Simulation summary

crystal, space group, system, theory, remark, result
Y2Ni2In, Immm, -, HSE06 hybrid DFT, -, "near-Fermi-level density of states (DOS, window half-width ≈ 0.2 eV) 0.497 states/eV per atom"
ZrAuCl6, P-1, -, MS-B86bl, -, "near-Fermi-level density of states (DOS, window half-width ≈ 0.2 eV) 0.559 states/eV per atom"
LiRhAl2, Fm-3m, -, HISS, -, "near-Fermi-level density of states (DOS, window half-width ≈ 0.2 eV) 0.288 states/eV per atom; average band velocity magnitude at EF 10.52 10⁵ m/s"
SnSi4C, Imm2, external pressure of 12 GPa, OFR2, -, "near-Fermi-level density of states (DOS, window half-width ≈ 0.2 eV) 0.216 states/eV per atom"
RuNi2Cu, P-6m2, -, HISS, -, "near-Fermi-level density of states (DOS, window half-width ≈ 0.2 eV) 0.569 states/eV per atom; average band velocity magnitude at EF 5.468 10⁵ m/s"
rock-salt InN, Fm-3m, "+3% uniaxial strain along [110], other dimensions held", optB88-vdW, -, "near-Fermi-level density of states (DOS, window half-width ≈ 0.2 eV) 0.206 states/eV per atom; average band velocity magnitude at EF 2.796 10⁵ m/s; strain energy 10.23 meV per atom; axial stress under uniaxial loading (tensile positive) 7.902 GPa"
GaTe (gallium telluride), R-3m, "+1.5% strain along the [11-20] axis, no transverse cell relaxation", rVV10, -, "near-Fermi-level density of states (DOS, window half-width ≈ 0.2 eV) 0.039 states/eV per atom; strain energy 1.322 meV per atom; axial stress under uniaxial loading (tensile positive) 0.880 GPa"
In3Al2P4Sb, R3m, -, vdW-DF2, -, "near-Fermi-level density of states (DOS, window half-width ≈ 0.2 eV) 0.071 states/eV per atom"
TaAu2Cu, P4mm, -, PBEsol+SOC, -, "near-Fermi-level density of states (DOS, window half-width ≈ 0.2 eV) 0.625 states/eV per atom"
Nb5Ni, Cmmm, external pressure of 5 GPa, vdW-DF3-opt1, -, "near-Fermi-level density of states (DOS, window half-width ≈ 0.2 eV) 0.962 states/eV per atom"
Ir2Rh3Al5, P4/mmm, -, rSCAN, -, "near-Fermi-level density of states (DOS, window half-width ≈ 0.2 eV) 0.243 states/eV per atom"
TiInSn, Cmcm, -, HSE06 hybrid DFT, "doubtful: the k-mesh, or the interpolation on it, may be too coarse", "near-Fermi-level density of states (DOS, window half-width ≈ 0.2 eV) 0.356 states/eV per atom"
ζ′-Au5Sn, -, -, HISS, -, "near-Fermi-level density of states (DOS, window half-width ≈ 0.2 eV) 0.202 states/eV per atom"
LaIrP, P6_3/mmc, -, SCAN, "doubtful: the average over energy may be far from the value at the Fermi level itself, and can even change the other way", "near-Fermi-level density of states (DOS, window half-width ≈ 0.2 eV) 0.785 states/eV per atom"
VWCuPt, Pmmm, -, revTPSS, -, "near-Fermi-level density of states (DOS, window half-width ≈ 0.2 eV) 0.976 states/eV per atom; average band velocity magnitude at EF 3.550 10⁵ m/s"
IrGa2, Immm, lattice fixed to that of IrAl2, r2SCAN meta-GGA, -, "near-Fermi-level density of states (DOS, window half-width ≈ 0.2 eV) 0.182 states/eV per atom; average band velocity magnitude at EF 8.151 10⁵ m/s; intraband plasma frequency ωp (isotropic average) 5.042 eV; mean ρ0 × λ over crystal directions 17.91 10⁻¹⁶ Ω m²"
PtRhCu2, Fm-3m, -, DFT-LDA, -, "near-Fermi-level density of states (DOS, window half-width ≈ 0.2 eV) 1.712 states/eV per atom; average band velocity magnitude at EF 2.178 10⁵ m/s; near-EF spin polarization -12.53 %; highest spin magnetic moment among all atomic sites 0.300 Bohr magnetons"
Ti2NbSn, P4/mmm, -, HSE06 hybrid DFT, -, "near-Fermi-level density of states (DOS, window half-width ≈ 0.2 eV) 0.471 states/eV per atom; average band velocity magnitude at EF 4.868 10⁵ m/s"
ScAlSn, I4/mmm, -, DFT-LDA, -, "near-Fermi-level density of states (DOS, window half-width ≈ 0.2 eV) 0.448 states/eV per atom"
VWRhAg, Pmmm, -, mBEEF, -, "near-Fermi-level density of states (DOS, window half-width ≈ 0.2 eV) 0.668 states/eV per atom; average band velocity magnitude at EF 4.075 10⁵ m/s"
MgLu2IrO6, R-3, -, MS-B86bl, -, "near-Fermi-level density of states (DOS, window half-width ≈ 0.2 eV) 0.485 states/eV per atom; near-EF spin polarization -73.78 %; highest spin magnetic moment among all atomic sites 0.601 Bohr magnetons"
C15 TaV2, Fd-3m, (111)-plane biaxial strain: +1.6%, HSE06 hybrid DFT, -, "near-Fermi-level density of states (DOS, window half-width ≈ 0.2 eV) 0.988 states/eV per atom; strain energy 0.529 meV per atom; mean in-plane normal stress in the tension-positive convention 2.054 GPa"
Sr2PdAuN, P4/mmm, lattice fixed to that of Sr2PdCuN, HSE12, -, "near-Fermi-level density of states (DOS, window half-width ≈ 0.2 eV) 0.142 states/eV per atom"
TiCr2SiC4, P3m1, -, HSE06 hybrid DFT, -, "near-Fermi-level density of states (DOS, window half-width ≈ 0.2 eV) 0.140 states/eV per atom; Voigt–Reuss–Hill shear modulus 78.66 GPa; E_VRH 210.5 GPa; C11 356.7 GPa; C12 200.0 GPa; C13 137.3 GPa"
Ti2IrSi3, P4/mmm, lattice fixed to that of Ru2IrSi3, r2SCAN meta-GGA, -, "near-Fermi-level density of states (DOS, window half-width ≈ 0.2 eV) 0.840 states/eV per atom; intraband plasma frequency ωp (isotropic average) 4.646 eV; in-plane Drude plasma frequency 4.966 eV; bare c-axis plasma frequency ωp,c 3.930 eV; mean ρ0 × λ over crystal directions 9.355 10⁻¹⁶ Ω m²; ρ0λ within the basal plane 8.069 10⁻¹⁶ Ω m²"
Ga2Al2N3As, Pmm2, -, LAK, -, "near-Fermi-level density of states (DOS, window half-width ≈ 0.2 eV) 0.068 states/eV per atom"
CaSrF2, R-3m, -, r2SCAN meta-GGA, -, "near-Fermi-level density of states (DOS, window half-width ≈ 0.2 eV) 0.422 states/eV per atom; average band velocity magnitude at EF 2.309 10⁵ m/s"
ScMgLa2, Pmm2, -, HSE06 hybrid DFT, -, "near-Fermi-level density of states (DOS, window half-width ≈ 0.2 eV) 1.109 states/eV per atom; average band velocity magnitude at EF 2.588 10⁵ m/s"
Ca2LaY, P4mm, -, rMS-RPBEl, -, "near-Fermi-level density of states (DOS, window half-width ≈ 0.2 eV) 1.463 states/eV per atom; average band velocity magnitude at EF 1.657 10⁵ m/s"
ZrZnGa, C2/m, -, r²SCAN+D3(BJ)-ATM, -, "near-Fermi-level density of states (DOS, window half-width ≈ 0.2 eV) 0.310 states/eV per atom"
CaPtN, P4_2/mmc, -, r2SCAN meta-GGA, -, "near-Fermi-level density of states (DOS, window half-width ≈ 0.2 eV) 0.303 states/eV per atom; intraband plasma frequency ωp (isotropic average) 4.941 eV; in-plane Drude plasma frequency 6.012 eV; mean ρ0 × λ over crystal directions 15.13 10⁻¹⁶ Ω m²; ρ0λ within the basal plane 10.25 10⁻¹⁶ Ω m²"
B19 WIr, -, (100)-plane biaxial strain: -1.5%, WC, -, "near-Fermi-level density of states (DOS, window half-width ≈ 0.2 eV) 0.592 states/eV per atom; average band velocity magnitude at EF 6.074 10⁵ m/s"